Computed values

| formula | symmetry | case | theory | defect formation energy [eV] |
|---|---|---|---|---|
| intermetallic ScCu2Al3 | P6/mmm, #191 | neutral Vac_Cu defect, 36-atom supercell, referenced to the pure elements | GGA-PBEsol | 0.8 |